With LAK on r2SCAN geometries, we obtain for an In atom (with a share of the trapped electrons; neighbours O at 2.13, 2.16, 2.23, 2.31 and 2.45 Å; nearest metal Ga at 2.72 Å; 1.86 Å from the defect) at an O vacancy (charge 0; the missing O was bonded to 2 In and 1 Ga; nearest metals Ga at 1.7 Å, In at 1.9 Å, In at 2.4 Å, In at 3.0 Å and Ga at 3.1 Å) in amorphous In-Ga-O with In:Ga = 2:1 (remark: such values missed their lab check, which had only other elements; a learned potential made the glass) a C_Q (e²qQ/h) of ¹¹⁵In of 323 MHz and a η (EFG) of 0.41.
Calculations on an In atom (bonded to 6 O; 3.46 Å from the defect) at interstitial H (charge -1; as a hydroxyl; nearest metals Zn at 2.4 Å, Zn at 2.7 Å, In at 2.7 Å, In at 2.9 Å and In at 2.9 Å) in amorphous mixed oxide of indium, gallium and zinc in the atomic proportions 3:1:1 with r²SCAN (remark: such values missed their lab check, which had only other elements; a learned potential made the glass; metals trap two of the electrons, and in HSE06 such forms are almost never as stable as charge +1; includes a lasting rearrangement of the glass) yield a C_Q (e²qQ/h) of ¹¹⁵In of 182 MHz and a η (EFG) of 0.71.
Calculations on an In atom (neighbours O at 2.09, 2.15, 2.16 and 2.25 Å; H at 1.83 Å; nearest metal Ga at 3.21 Å; 1.83 Å from the defect) at interstitial H (charge -1; as H on metal; nearest metals In at 1.8 Å, In at 3.0 Å, Ga at 3.1 Å, Ga at 3.2 Å and Ga at 3.2 Å) in amorphous In-Ga-Zn oxide (In:Ga:Zn = 1:4:1) with r²SCAN (remark: such values missed their lab check, which had only other elements; a learned potential made the glass; usually not the lowest form at this charge; includes a lasting rearrangement of the glass) yield a C_Q (e²qQ/h) of ¹¹⁵In of 141 MHz and a η (EFG) of 0.56.
Calculations on an In atom (bonded to 6 O; 3.47 Å from the defect) at interstitial H (charge -1; as H on metal; nearest metals Zn at 1.8 Å, In at 1.9 Å, Zn at 2.3 Å, Zn at 2.9 Å and In at 3.5 Å) in amorphous In-Zn oxide (In:Zn = 2:1) with r²SCAN (remark: such values missed their lab check, which had only other elements; a learned potential made the glass; usually not the lowest form at this charge; the sign means little, as η is near 1) yield a C_Q (e²qQ/h) of ¹¹⁵In of -182 MHz and a η (EFG) of 0.98.
Calculations on an In atom (bonded to 6 O; 3.23 Å from the defect) at an O vacancy with one H 3.7 Å away (charge -1; as H on metal; the missing O was bonded to 4 In; the metals nearest to the vacant site are Ga at 1.7 Å, In at 1.7 Å, In at 1.8 Å, In at 3.2 Å and Zn at 3.6 Å) in amorphous In-Ga-Zn oxide (In:Ga:Zn = 4:1:1) with r²SCAN (remark: such values missed their lab check, which had only other elements; a learned potential made the glass; it may ionize in a larger cell; metals trap two of the electrons, and in HSE06 such forms are almost never as stable as charge +1) yield a C_Q (e²qQ/h) of ¹¹⁵In of -184 MHz and a η (EFG) of 0.40.
With LAK on r2SCAN geometries, we obtain for an In atom (neighbours O at 2.07, 2.09, 2.21, 2.22, 2.26 and 2.47 Å; nearest metal Ga at 2.95 Å; 3.39 Å from the defect) at an O vacancy (charge +2; the missing O was bonded to 1 In and 2 Ga; nearest metals Ga at 1.8 Å, Ga at 2.3 Å, In at 2.5 Å, In at 3.1 Å and In at 3.4 Å) in amorphous In-Ga-O with In:Ga = 1:1 (remark: such values missed their lab check, which had only other elements; a learned potential made the glass) a C_Q (e²qQ/h) of ¹¹⁵In of -282 MHz and a η (EFG) of 0.32.
With HSE06 on r2SCAN geometries, we obtain for an In atom (bonded to 5 O; 3.51 Å from the defect) at an O vacancy holding one H (charge -1; as H on metal; the missing O was bonded to 2 In and 1 Ga; nearest metals In at 1.9 Å, In at 1.9 Å, Ga at 1.9 Å, In at 3.3 Å and Ga at 3.5 Å) in amorphous In-Ga-O with In:Ga = 1:2 (remark: such values missed their lab check, which had only other elements; a learned potential made the glass; metals trap two of the electrons, and in HSE06 such forms are almost never as stable as charge +1) a C_Q (e²qQ/h) of ¹¹⁵In of -67 MHz.
Calculations on an In atom (bonded to 6 O; 2.59 Å from the defect) at an O vacancy holding two H (charge +2; as one H on metal and a hydroxyl; the missing O was bonded to 2 In and 1 Ga; nearest metals Ga at 1.8 Å, In at 2.3 Å, In at 2.4 Å, Zn at 3.4 Å and Zn at 3.7 Å) in amorphous In-Ga-Zn oxide (In:Ga:Zn = 5:1:6) with r²SCAN (remark: such values missed their lab check, which had only other elements; a learned potential made the glass) yield a C_Q (e²qQ/h) of ¹¹⁵In of -172 MHz and a η (EFG) of 0.60.
Calculations on an In atom (with a share of the trapped electrons; neighbours O at 2.21, 2.24, 2.31 and 2.33 Å; nearest metal In at 3.16 Å; 3.2 Å from the defect) at interstitial H (charge -1; as a hydroxyl; nearest metals Zn at 2.2 Å, Zn at 2.4 Å, Zn at 2.5 Å, Zn at 2.5 Å and Zn at 2.6 Å) in amorphous In-Zn-O with In:Zn = 1:2 with r²SCAN (remark: such values missed their lab check, which had only other elements; a learned potential made the glass; it may ionize in a larger cell; metals trap two of the electrons, and in HSE06 such forms are almost never as stable as charge +1; includes a lasting rearrangement of the glass) yield a C_Q (e²qQ/h) of ¹¹⁵In of 147 MHz and a η (EFG) of 0.64.
Calculations on an In atom (bonded to 5 O and 1 H; to 6 O without the defect; 2.25 Å from the defect) at an O vacancy holding one H (charge +1; as H on metal; the missing O was bonded to 2 In and 2 Zn; nearest metals Zn at 2.0 Å, In at 2.3 Å, In at 2.3 Å, Zn at 3.0 Å and Zn at 3.1 Å) in amorphous mixed oxide of indium, gallium and zinc in the atomic proportions 2:1:3 with r²SCAN (remark: such values missed their lab check, which had only other elements; a learned potential made the glass) yield a C_Q (e²qQ/h) of ¹¹⁵In of 261 MHz and a η (EFG) of 0.79.
With r²SCAN, we obtain for an In atom (bonded to 5 O; to 6 O without the defect; 3.79 Å from the defect) at an O vacancy holding two H (charge 0; as two H on metals; the missing O was bonded to 2 In and 2 Ga; nearest metals Ga at 1.6 Å, Ga at 1.9 Å, In at 2.9 Å, In at 3.4 Å and In at 3.5 Å) in amorphous mixed oxide of indium, gallium and zinc in the atomic proportions 3:2:1 (remark: such values missed their lab check, which had only other elements; a learned potential made the glass; includes a lasting rearrangement of the glass) a C_Q (e²qQ/h) of ¹¹⁵In of 256 MHz and a η (EFG) of 0.73.
With LAK on r2SCAN geometries, we obtain for an In atom (bonded to 4 O at 2.01 to 2.09 Å) in amorphous mixed oxide of indium, gallium and zinc in the atomic proportions 2:1:2 (pristine structure from quench run 7) (remark: such values missed their lab check, which had only other elements; a learned potential made the glass; the sign means little, as η is near 1) a C_Q (e²qQ/h) of ¹¹⁵In of 170 MHz.
With r2SCAN with semicore states, we obtain for an In atom (bonded to 6 O at 2.09 to 2.36 Å) (the higher in coupling of 2 such) in amorphous In2O3 (defect-free, quenched sample 5) (remark: such values missed their lab check, which had only other elements; a learned potential made the glass) a C_Q (e²qQ/h) of ¹¹⁵In of 190 MHz.
With r²SCAN, we obtain for an In atom (bonded to 5 O; 3.84 Å from the defect) at interstitial H (charge -1; as a hydroxyl; nearest metals Zn at 2.7 Å, Ga at 2.7 Å, Ga at 2.9 Å, In at 2.9 Å and Ga at 3.2 Å) in amorphous mixed oxide of indium, gallium and zinc in the atomic proportions 1:3:2 (remark: such values missed their lab check, which had only other elements; a learned potential made the glass; metals trap two of the electrons, and in HSE06 such forms are almost never as stable as charge +1) a C_Q (e²qQ/h) of ¹¹⁵In of 234 MHz and a η (EFG) of 0.82.
With r²SCAN, we obtain for an In atom (bonded to 5 O; to 6 O without the defect; 3.15 Å from the defect) at interstitial H (charge +1; as a hydroxyl; nearest metals In at 2.5 Å, In at 2.6 Å, Zn at 2.6 Å, In at 2.7 Å and Zn at 2.7 Å) in amorphous mixed oxide of indium, gallium and zinc in the atomic proportions 5:1:3 (remark: such values missed their lab check, which had only other elements; a learned potential made the glass) a C_Q (e²qQ/h) of ¹¹⁵In of -98 MHz and a η (EFG) of 0.51.
With HSE06 on r2SCAN geometries, we obtain for an In atom (bonded to 5 O; 3.90 Å from the defect) at an O vacancy holding two H (charge +2; as one H on metal and a hydroxyl; the missing O was bonded to 4 In; nearest metals In at 2.1 Å, In at 2.3 Å, In at 2.3 Å, In at 2.6 Å and Ga at 3.5 Å) in amorphous mixed oxide of indium, gallium and zinc in the atomic proportions 3:1:2 (remark: such values missed their lab check, which had only other elements; a learned potential made the glass; the sign means little, as η is near 1) a C_Q (e²qQ/h) of ¹¹⁵In of -195 MHz.
With LAK on r2SCAN geometries, we obtain for an In atom (bonded to 5 O at 2.05 to 2.22 Å) in amorphous In-Zn-O with In:Zn = 5:1 (pristine structure from quench run 7) (remark: such values missed their lab check, which had only other elements; a learned potential made the glass) a C_Q (e²qQ/h) of ¹¹⁵In of -208 MHz.
Calculations on an In atom (bonded to 6 O; 2.65 Å from the defect) at interstitial H (charge -1; as a hydroxyl; nearest metals In at 2.5 Å, In at 2.7 Å, In at 2.8 Å, In at 2.8 Å and In at 3.1 Å) in amorphous In-Zn oxide (In:Zn = 1:1) with r²SCAN (remark: such values missed their lab check, which had only other elements; a learned potential made the glass; it may ionize in a larger cell; metals trap two of the electrons, and in HSE06 such forms are almost never as stable as charge +1) yield a C_Q (e²qQ/h) of ¹¹⁵In of 143 MHz and a η (EFG) of 0.16.
Calculations on an In atom (bonded to 6 O; 2.55 Å from the defect) at interstitial H (charge -1; as a hydroxyl; nearest metals In at 2.5 Å, In at 2.5 Å, In at 2.8 Å, In at 3.0 Å and In at 3.3 Å) in amorphous In-Ga-O with In:Ga = 3:1 with HSE06 on r2SCAN geometries (remark: such values missed their lab check, which had only other elements; a learned potential made the glass; it may ionize in a larger cell; metals trap two of the electrons, and in HSE06 such forms are almost never as stable as charge +1; includes a lasting rearrangement of the glass; the sign means little, as η is near 1) yield a C_Q (e²qQ/h) of ¹¹⁵In of -200 MHz.
Calculations on an In atom (bonded to 5 O and 1 H; to 6 O without the defect; 1.93 Å from the defect) at an O vacancy holding two H (charge 0; as two H on metals; the missing O was bonded to 3 In; nearest metals In at 1.9 Å, In at 2.1 Å, In at 2.3 Å, In at 3.1 Å and Ga at 3.4 Å) in amorphous In-Ga-Zn oxide (In:Ga:Zn = 2:1:1) with HSE06 on r2SCAN geometries (remark: such values missed their lab check, which had only other elements; a learned potential made the glass) yield a C_Q (e²qQ/h) of ¹¹⁵In of -103 MHz.
Calculations on an In atom (bonded to 5 O; 3.89 Å from the defect) at an O vacancy (charge +2; the missing O was bonded to 1 In and 2 Ga; nearest metals Ga at 2.0 Å, In at 2.6 Å, Zn at 2.8 Å, Ga at 2.8 Å and Ga at 3.2 Å) in amorphous InGaZnO4 of low density (5.24 g/cm³) with HSE06 on r2SCAN geometries (remark: such values missed their lab check, which had only other elements; a learned potential made the glass; includes a lasting rearrangement of the glass) yield a C_Q (e²qQ/h) of ¹¹⁵In of 251 MHz.
Calculations on an In atom (bonded to 5 O; 3.66 Å from the defect) at an O vacancy (charge 0; the missing O was bonded to 3 In; nearest metals In at 2.1 Å, In at 2.2 Å, In at 2.8 Å, In at 3.6 Å and In at 3.6 Å) in amorphous mixed oxide of indium, gallium and zinc in the atomic proportions 10:1:1 with HSE06 on r2SCAN geometries (remark: such values missed their lab check, which had only other elements; a learned potential made the glass; it may ionize in a larger cell; includes a lasting rearrangement of the glass) yield a C_Q (e²qQ/h) of ¹¹⁵In of -142 MHz.
Calculations on an In atom (bonded to 5 O; to 6 O without the defect; 2.86 Å from the defect) at an O vacancy with one H 2.9 Å away (charge -1; as H on metal; the missing O was bonded to 2 In and 2 Ga; the metals nearest to the vacant site are Zn at 0.9 Å, In at 2.2 Å, In at 2.4 Å, Ga at 2.6 Å and Zn at 3.4 Å) in amorphous In-Ga-Zn oxide (In:Ga:Zn = 2:3:1) with r²SCAN (remark: such values missed their lab check, which had only other elements; a learned potential made the glass; metals trap two of the electrons, and in HSE06 such forms are almost never as stable as charge +1) yield a C_Q (e²qQ/h) of ¹¹⁵In of -156 MHz and a η (EFG) of 0.29.
With LAK on r2SCAN geometries, we obtain for an In atom (with a share of the trapped electrons; neighbours O at 2.11, 2.12 and 2.39 Å; nearest metal Zn at 2.68 Å; 1.38 Å from the defect) at an O vacancy with one H 4.8 Å away (charge -1; as H on metal; the missing O was bonded to 1 In and 2 Zn; the metals nearest to the vacant site are In at 1.4 Å, Zn at 2.0 Å, Zn at 2.5 Å, Zn at 3.1 Å and Zn at 3.3 Å) in amorphous mixed oxide of indium, gallium and zinc in the atomic proportions 1:1:2 (remark: such values missed their lab check, which had only other elements; a learned potential made the glass; metals trap two of the electrons, and in HSE06 such forms are almost never as stable as charge +1; the sign means little, as η is near 1) a C_Q (e²qQ/h) of ¹¹⁵In of -387 MHz and a η (EFG) of 0.98.